Simulation summary

We ran r²SCAN on a-Ge29Se71 (remark: a learned potential made the glass) and found that its static dielectric constant is 7.41.

When a-Ag20Si24S56 is calculated with r2SCAN with HSE06's shift (remark: a learned potential made the glass; this method failed a lab check: Tauc gap, between like materials), the calculated Tauc gap is 2.83 eV.

We ran r²SCAN on a-Ag5Te13Se82 (remark: a learned potential made the glass) and found that its static dielectric constant is 14.8.

When a-(Ga2O3)0.54(In2O3)0.46 is calculated with r2SCAN+rVV10 (remark: a learned potential made the glass), the density is 6.064 g/cm³, the Young's modulus is 109 GPa, the mean coordination of the cations is 5.05, the mean bond length is 2.023 Å and the formation energy is -1.90 eV/atom.

We ran r2SCAN+rVV10 on a-Si43C32N25 (2.767 g/cm3) (remark: a learned potential made the glass) and found that its Young's modulus is 245 GPa, its mean coordination is 3.58, its mean bond length is 1.821 Å, its formation energy is -0.240 eV/atom and its pressure is -5.5 GPa.

When amorphous 59.2SiO2·12.4La2O3·22.5TiO2·5.9Al2O3 is calculated with r²SCAN (remark: a learned potential made the glass), the static dielectric constant is 11.5.

When a-Si32C30N38 (3.120 g/cm3) is calculated with r2SCAN+rVV10 (remark: a learned potential made the glass), the Young's modulus is 302 GPa, the mean coordination is 3.47, the mean bond length is 1.692 Å, the formation energy is -0.396 eV/atom and the pressure is 5.6 GPa.

When amorphous 58.5TiO2·17La2O3·24.6HfO2 is calculated with r2SCAN with HSE06's shift (remark: a learned potential made the glass), the calculated Tauc gap is 4.36 eV and the refractive index at 633 nm is 2.220.

We ran r²SCAN on amorphous Ta58Nb33Zr9 oxide (remark: a learned potential made the glass) and found that its static dielectric constant is 21.4.

When amorphous 88.9SiO2·6.7B2O3·4.4Al2O3 is calculated with r2SCAN with HSE06's shift (remark: a learned potential made the glass), the calculated Tauc gap is 7.83 eV and the refractive index at 633 nm is 1.489.

We ran r2SCAN with HSE06's shift on a-Ge33Te29S38 (remark: a learned potential made the glass) and found that its refractive index at 1550 nm is 2.993.

When a-B20C27N18H35 (at.%, 2.820 g/cm3) is calculated with r2SCAN with HSE06's shift (remark: a learned potential made the glass; this method failed a lab check: refractive index), the refractive index at 633 nm is 2.379.

We ran HSE06 on amorphous 65.3SiO2·27.3Al2O3·7.4La2O3 (remark: a learned potential made the glass) and found that its calculated gap with tail states is 5.61 eV.

We ran r2SCAN with HSE06's shift on amorphous 45.5ZnO·13.6B2O3·20.5GeO2·20.5SiO2 (remark: a learned potential made the glass) and found that its refractive index at 633 nm is 1.699.

We ran r2SCAN with HSE06's shift on amorphous As23In11Te39Se27 (remark: a learned potential made the glass) and found that its refractive index at 1550 nm is 3.825.

When amorphous Fe67Ta20Co13 alloy is calculated with r²SCAN (remark: a learned potential made the glass), the density is 10.40 g/cm³, the mean coordination is 12.7, the mean bond length is 2.655 Å and the formation energy is 0.103 eV/atom.